Computed values

A neutral nitrogen vacancy in tetragonal Zr4In2N [I4_1/amd] (N-rich) was studied in r2SCAN, where its defect formation energy equals 4.20 eV. A neutral Y vacancy in Y2Rh3Sn5 [Cmc21] (site 4a at 0 0.33 0.02, Y-rich) was studied in r2SCAN, where its defect formation energy equals 2.99 eV. Within r2SCAN, a neutral Sn vacancy in Sr3Sn2O7 [Cmcm] (Sn-rich) is found to have a defect formation energy of 10.07 eV. Within r2SCAN, a neutral Mn vacancy in MnSe [P63mc] (Mn-rich) is found to have a defect formation energy of 3.64 eV.